First-principles data

At the PBE0-D3(BJ) on r²SCAN+rVV10 geometries level, one Ne atom in bond-switching model of amorphous SiO2 at normal density (remark: not checked against measurements; the glass is a bond-switching model) shows a median over 5 cells of the minimum solution energy (relative to the free gas, negative if bound) of -0.09 eV.